{"compound": "near-interface V_As in a pseudomorphic In0.5Ga0.5P/GaAs(001) heterostructure", "system": "depth 7.7 Å in GaAs from interface 1, 4 Ga nearest neighbours", "method": "HSE06", "remark": "one site in one model; a metastable level; the defect moves or rebonds away from this site; not converged with the cell's size; this method missed its lab check", "vertical transition level relative to the valence band maximum of GaAs, q = -2 → -3 [eV]": 1.00, "lattice relaxation energy following the vertical -2 → -3 transition [eV]": 0.28, "vertical transition level relative to the valence band maximum of GaAs, q = -3 → -2 [eV]": 0.57, "lattice relaxation energy following the vertical -3 → -2 transition [eV]": 0.15, "mass-weighted structural difference between the equilibrium geometries in charge states -2 and -3 [amu^½ Å]": 3.3}
{"compound": "near-interface V_As in a pseudomorphic Al0.25Ga0.75As/GaAs(001) heterostructure", "system": "7.8 Å into Al0.25Ga0.75As from interface 2, local environment 1 Al + 3 Ga", "method": "HSE06", "remark": "one site in one model; a metastable level; this method missed its lab check", "vertical transition level relative to the valence band maximum of GaAs, q = +1 → 0 [eV]": 1.12, "lattice relaxation energy following the vertical +1 → 0 transition [eV]": 0.45, "vertical transition level relative to the valence band maximum of GaAs, q = 0 → +1 [eV]": 0.23, "lattice relaxation energy following the vertical 0 → +1 transition [eV]": 0.44, "mass-weighted structural difference between the equilibrium geometries in charge states +1 and 0 [amu^½ Å]": 8.0}
{"compound": "interstitial H near the interface of Al2O3 on As-terminated GaAs(001)", "system": "1.0 Å into the GaAs from interface 2, the lower As-terminated (001) face of GaAs against Al2O3, bonded to 1 As at charge +1, bonded to 1 As at charge -1", "method": "HSE06", "remark": "one site in one model; a metastable level; this method missed its lab check; includes rebonding", "vertical transition level relative to the valence band maximum of GaAs, q = 0 → -1 [eV]": 1.45, "lattice relaxation energy following the vertical 0 → -1 transition [eV]": 0.90, "mass-weighted structural difference between the equilibrium geometries in charge states 0 and -1 [amu^½ Å]": 7.0}
{"compound": "oxygen vacancy near the HfO2/GaAs(110) interface", "system": "d = 4.2 Å from interface 1 (upper GaAs(110)/a-HfO2 interface) into amorphous HfO2, coordinated by 4 Hf", "method": "HSE06", "remark": "one site in one model; one charge is only metastable; the glass itself may hold the carrier; includes a wider rearrangement of the stack; this method missed its lab check; includes rebonding", "vertical transition level relative to the valence band maximum of GaAs, q = -2 → -1 [eV]": 1.08, "lattice relaxation energy following the vertical -2 → -1 transition [eV]": 0.74, "mass-weighted structural difference between the equilibrium geometries in charge states -1 and -2 [amu^½ Å]": 25.0}